formula & space group & method & remark & magnetic moment [μ_B/atom] \\
\hline
Ba4Sn11IrO16 & P1 & r2SCAN meta-GGA & the magnetic order is undecided & 0.03 \\
CdIn$_{4}$As$_{4}$S & R3m, no. 160 & r2SCAN meta-GGA & - & 0.00 \\